## amorphous SiO2 with 4.1 OH per nm², etch step (*O)2SiF2 + HF(g) + H2O(g) → (*O)SiF3 + *OH + H2O(g) (HF breaking the Si-O back bond, with H2O as the proton's relay; once the site has reacted with 1 HF), at a site where one Si atom starts bonded to F at 1.57, F at 1.57, O at 1.61, O at 1.61 Å, 1.45 nm² cell
ωB97M-V//r²SCAN+rVV10 with a CCSD(T) cluster correction results
remark: r2SCAN+rVV10 missed its lab check on barriers; one patch of a glass that a learned potential made; one site of one small amorphous model; the surface is metastable, as it has a lower form
activation barrier relative to the adsorbed state: 0.98 eV
ETS − E_separated reactants: -0.23 eV
barrier for the reverse step, starting from the adsorbed products: 1.03 eV

## amorphous indium gallium zinc oxide with an atomic ratio of In:Ga:Zn = 1:3:2, O atom (neighbours Ga at 1.84 Å (which has 4 O), Ga at 1.87 Å (3 O), Zn at 2.00 Å (4 O); 2.95 Å from the defect) at an O vacancy (charge +1; the missing O was bonded to 2 Ga and 2 Zn; nearest metals Zn at 1.4 Å, Ga at 1.8 Å, Zn at 2.3 Å, Ga at 2.3 Å and Ga at 3.4 Å)
LAK on r²SCAN geometries results
remark: a learned potential made the glass; this form is never the stable one in HSE06
s-projected atomic spin population (PAW sphere): 0.005 electrons
p-projected spin density integrated over the atomic PAW sphere: 0.055 electrons

## a free-standing (111) film of 5 cation layers cut from cubic (Fm-3m) HfO2, at +3% biaxial strain, bare, held to its symmetry
r²SCAN+rVV10 results
remark: this method missed its lab check; keeps its phase only while its symmetry is held
percentage change from bulk in the separation of cation layers 1 and 2 (labelled from the surface inwards, mean of upper and lower faces): -1.6 %
percentage change from bulk in the separation of cation layers 2 and 3 (labelled from the surface inwards, mean of upper and lower faces): 0.3 %

## tetragonal WSi2 [I4/mmm], B substituting for Si (B_Si)
LAK + defect scattering theory results
remark: not checked against measurements; only the initial slope, as a whole at.% may add far less; may not be converged with the cell's size
Δρ0,avg/c in the dilute limit: 9.45 μΩ cm per at.%

## InGaZnO4 (amorphous), In atom (neighbours O at 2.04, 2.08, 2.14, 2.15 and 2.31 Å; nearest metal Ga at 2.97 Å; 2.53 Å from the defect) at an O vacancy holding two H (charge +1; as two H on metals; the missing O was bonded to 2 In, 1 Ga and 1 Zn; nearest metals Ga at 2.1 Å, In at 2.2 Å, Zn at 2.3 Å, In at 2.5 Å and Zn at 3.2 Å)
r2SCAN results
remark: a learned potential made the glass; the structure isn't a minimum in HSE06; this form is never the stable one in HSE06
s-projected atomic spin population (PAW sphere): -0.002 electrons
p-projected spin density integrated over the atomic PAW sphere: -0.002 electrons
d component of the site-projected spin magnetisation (PAW sphere): 0.000 electrons

## CH2NH* → CHNH* + H* on Hf/N-terminated HfN(100)
r²SCAN+rVV10//rev-vdW-DF2 results
remark: the same calculation in rev-vdW-DF2 missed its lab check; the program warned about an electronic state
intrinsic activation energy of the surface step, from the adsorbed reactant: 0.75 eV
apparent activation energy relative to the gas-phase reactant: -1.70 eV

## the reaction Rh(CH2CHCH)* → Rh* + CH2CHCH* on Rh(111)
harmonic transition-state theory on r²SCAN+rVV10//rev-vdW-DF2 results
remark: the same calculation in rev-vdW-DF2 missed its lab check on barriers; the slab's lower magnetic state isn't used
log10 of the forward rate constant in s⁻¹ at 200 °C: 6.7
log10 of the forward rate constant in s⁻¹ at 300 °C: 7.8
log10 of the forward rate constant in s⁻¹ at 400 °C: 8.6
log10(k_rev/s⁻¹) at 300 °C, per site at unit coverages: 11.6

## unimolecular gas-phase decomposition of NiPr2 to CH3CHNCH(CH3)2 + CH3, parent molecule: diisopropylaminyl radical
CCSD(T)//ωB97X-D3(BJ) results
remark: not checked against measurements
bond strength (BDE, 0 K): 0.74 eV

## adlayer of dmap on Ni/Si-terminated NiSi(010) (axes b < a < c), 1.16 nm² cell, dmap: 1-dimethylamino-2-propoxide
optB88-vdW//rev-vdW-DF2 results
remark: not checked against measurements
average formation energy per adsorbate at a coverage of 0.9 nm⁻², relative to gas-phase CH4, H2O, NH3 and H2: 2.19 eV
average formation energy per adsorbate at a coverage of 1.7 nm⁻², relative to gas-phase CH4, H2O, NH3 and H2: 2.33 eV
average formation energy per adsorbate at a coverage of 2.6 nm⁻², relative to gas-phase CH4, H2O, NH3 and H2: 2.52 eV
average formation energy per adsorbate at a coverage of 3.5 nm⁻², relative to gas-phase CH4, H2O, NH3 and H2: 2.79 eV
average formation energy per adsorbate at a coverage of 4.3 nm⁻², relative to gas-phase CH4, H2O, NH3 and H2: 3.21 eV

## amorphous SiBCN network in which 8% of the atoms are hydrogen (simulation cell Si28B24N54C8H10), reaction Si-C + NH3 → Si-NH2 + H-C of one molecule with one Si-C bond, mean value for 3 representative bonds
r²SCAN+rVV10 results
remark: barely checked against measurements; the glass is a bond-switching model; this glass's gap and easiest reactions may be those of defects; probably about 0.2 eV too low, to judge by coupled cluster on molecules; many such bonds gave no path; at some sites the attacked bond doesn't fully break; the search may have missed a lower form; at some sites a higher saddle may lie on the way; at some sites the H passes by way of another atom; at some sites it includes the molecule's move from another atom, where it may react more easily
reaction barrier measured from the molecule's most stable state beside the bond: 2.80 eV

## monoclinic (P21/c) Hf0.5Zr0.5O2 with Ge on 6.25% of the cation sites, clamped to the polar phase's (111) plane at -2% biaxial strain, in its own lowest orientation, one quasi-random Hf15Zr15Ge2O64 cell
HSE06 on r²SCAN+rVV10 geometries results
remark: not checked against measurements; the monoclinic phase is strongly distorted
highest occupied level relative to that of the polar Pca2_1 film, aligned at the anions: -0.13 eV
conduction-band offset relative to the polar Pca21 film (anion-aligned): 0.03 eV

## bare Cu(111), reaction [C6H8]H* + RuO4 → [C6H8]ORuO2(OH)* at a full inhibitor layer of 1-hexyne (bound by BuCCH → C6H9* + ½ H2; 6.1 per nm²), 1.48 nm² cell
rev-vdW-DF2//r²SCAN+rVV10 results
remark: not checked against measurements; an unconfirmed saddle; the adsorbed precursor is ionized, so this holds only at about one per cell
activation energy from the adsorbed state: 1.29 eV

## a free-standing (01-12) film of 8 cation layers cut from α (corundum, R-3c) Al2O3, indexed on a 4.8 × 4.8 × 13.0 Å cell, with 1 × (O replaced by 2 F) on each face per 24 Å² cell
r²SCAN+rVV10 results
remark: not checked against measurements
mean bond distance from surface O to its 4 nearest-neighbor cations: 1.92 Å
average Bader charge of 4-fold coordinated surface O: -1.67 e

## cubic AlNi [Pm-3m], free-standing (110) nanofilm (thickness 0.81 nm), 4 ML, T = 300 K, I ∥ [001]
RPBE on rescaled r²SCAN geometries results
remark: not checked against measurements
Sharvin conductance per unit width with EF shifted by -0.2 eV: 10.7 G₀/nm
Sharvin conductance per unit width with EF shifted by -0.1 eV: 10.6 G₀/nm
Sharvin conductance per unit width with EF shifted by +0.1 eV: 9.94 G₀/nm
Sharvin conductance per unit width with EF shifted by +0.2 eV: 9.91 G₀/nm

## the reaction Ru(CH2CHCH2)2(cod)* + H* → Ru(CH2CHCH2)(cod)* + CH3CHCH2* on Ru(0001), cod: 1,5-cyclooctadiene
harmonic transition-state theory on RPBE//rev-vdW-DF2 results
log10 of the forward reaction rate per site in s⁻¹ at unit coverages and 200 °C: 2.3
log10 of the forward reaction rate per site in s⁻¹ at unit coverages and 300 °C: 4.3
log10 of the forward reaction rate per site in s⁻¹ at unit coverages and 400 °C: 5.8
log10(k_rev/s⁻¹) at 300 °C, per site at unit coverages: -7.8

## cubic BN [F-43m], complex of a vacant B site and a H interstitial defect (Va_B–H_i), most stable geometry for each charge state
HSE06 results
remark: not checked against measurements
formation energy relative to the unstrained crystal at -1.5% hydrostatic volume strain, defect charge 0: 81 meV
formation energy relative to the unstrained crystal at +1.5% hydrostatic volume strain, defect charge 0: -88 meV
change in defect formation energy at -2% biaxial strain in the (001) plane, most favorable orientation, charge state 0: 122 meV
change in defect formation energy at +2% biaxial strain in the (001) plane, most favorable orientation, charge state 0: -221 meV
change in defect formation energy at -1% strain under uniaxial stress along [110] for charge state 0, most favorable orientation: 19 meV
change in defect formation energy at +1% strain under uniaxial stress along [110] for charge state 0, most favorable orientation: -65 meV